DFT results

PBEsol run on MoWS4, sheet (remark: doubtful: the cell and its end members may not have kept one structure) finished: ΔE_mix vs. isostructural 2D MoS2 and 2D WS2 = -2.092 meV/atom